CdVO3 (100) in No. 62, 21.4 Å thick film by PBEsol -> electron work function 3.55 eV
In5Sn (10-10) in No. 155, 9.9 Å thick film by LDA -> electron work function 4.00 eV
Ta2MoCo (110) in No. 123, 8.9 Å thick film by vdW-DF-C09 -> electron work function 4.33 eV
Au6Cu5In, (001) film, about 13 Å thick ({110} on the underlying cubic axes) by WC -> electron work function 4.90 eV
NiAl5 (110) in No. 123, 3.9 Å thick film by PBEsol -> electron work function 4.52 eV
Ta3Mo (100) in No. 51, 4.6 Å thick film by optPBE-vdW -> electron work function 4.69 eV
CrMnRuSb (110) in No. 216, 4.3 Å thick film by HSE06 -> electron work function 4.14 eV
La4In2O (100) in No. 139, 7.3 Å thick film by r2SCAN -> electron work function 2.70 eV
CaMg5Cu2 (010) in No. 71, 12.3 Å thick film by r2SCAN-L -> electron work function 3.39 eV
HfTaS2Se2 in No. 12, ultrathin sheet, number of layers: 4 by LDA -> electron work function 5.32 eV
CuNiO2 (100) in No. 12, 4.8 Å thick film by LDA (remark: doubtful) -> electron work function 5.43 eV
CaMnFeGe2 in I-4m2, (100) surface, 7.7 Å film by HSE06 (remark: doubtful) -> electron work function 3.83 eV
Ti6In2N (10-10) in No. 164, 15.3 Å thick film by HSE12s -> electron work function 4.20 eV
ScCuIn (10-10) in No. 189, 6.3 Å thick film by r2SCAN+SOC -> electron work function 3.83 eV
PtNi5 in P-3m1, (10-10) surface, 6.6 Å film by PBEsol -> electron work function 5.08 eV
Zr3AlN (110) in No. 63, 12.8 Å thick film by PBEsol -> electron work function 3.32 eV